First-principles data

We ran r2SCAN+rVV10 on the etch step (*Ge)2(*GeH)SiH + H(g) → (*Ge)(*GeH)SiH2 + *Ge• (H• breaking the Si-Ge back bond, from the Si side; Ge in place of three of the site's Si neighbours) on (2×1) Si(100) with H on every dimer atom, one each (surface area of 1.18 nm² per cell) (remark: not checked against measurements) and found that its reaction energy from the separated reactants to the product is -1.16 eV.
We ran rev-vdW-DF2//r2SCAN+rVV10 on the reaction MoCl5 → MoCl4* + Cl* at a full inhibitor layer of acetic acid (bound by AcOH → C2H3O2* + ½ H2; 7.2 per nm²) on bare Pt(111) (1.67 nm² cell) (remark: not checked against measurements; a surface atom is drawn up, over an unknown barrier; includes a rearrangement of the surface; the inhibitors move aside, over an unknown barrier) and found that its ΔE, separated reactants → adsorbed products is 0.15 eV.
When the AlH(CH3)2Cl + Rh(PF3)2 → Al(CH3)2Cl + RhH(PF3)2 reaction with all species adsorbed on Al/Rh-terminated RhAl(110) is calculated with optB88-vdW//rev-vdW-DF2 (remark: this method puts whole depositions too far uphill; a bond is so stretched that an adsorbate may be little more than its pieces), the reaction energy E_rxn, non-interacting separate adsorbates is 0.24 eV.
We ran rev-vdW-DF2 on the reaction Ru(EtCp)2* + H* → Ru(EtCp)* + EtCpH* on Ru(10-15) (EtCpH: 1-ethylcyclopentadiene) (remark: this method puts whole depositions too far uphill) and found that its reaction energy E_rxn, non-interacting separate adsorbates is -2.00 eV.
When the reaction Si-O + H2O → Si-OH + H-O of one molecule with one Si-O bond in amorphous SiOₓ with x = 1.5 (modelled as Si44O66) (at one 1.64 Å bond picked for a low transition state, with the attacked Si bonded to 3 O and 1 Si, and the leaving O to 2 Si at an angle of 141° to the bond) is calculated with rev-vdW-DF2 on r2SCAN+rVV10 geometries (remark: the same calculation in r2SCAN+rVV10 missed its lab check on reaction energies; the glass is a bond-switching model), the ΔE_rxn (vs. free molecule + empty glass, negative = favourable) is -0.09 eV.
When the loss of chlorine from SiClOCH(CH2N(CH3)2)(CH3)* to form SiOCH(CH2N(CH3)2)(CH3)* and Cl* on the Si-terminated (111) facet of NiSi2 is calculated with rev-vdW-DF2 (remark: not checked against measurements), the reaction energy E_rxn, non-interacting separate adsorbates is -0.18 eV.
When the reaction H2* → 2 H* on Mo(110) precovered with 2.3 (Cp) per nm² (1.75 nm² cell) is calculated with r2SCAN+rVV10//rev-vdW-DF2 (remark: not checked against measurements; an adsorbed state may be short-lived), the reaction energy E_rxn, non-interacting separate adsorbates is -1.15 eV.
We ran RPBE//rev-vdW-DF2 on the surface dissociation step Al(C2H5)3Cl* + * → Al(C2H5)3* + Cl* on Al/Co-terminated CoAl(110) (remark: this method puts whole depositions too far uphill) and found that its reaction energy E_rxn, non-interacting separate adsorbates is -0.85 eV.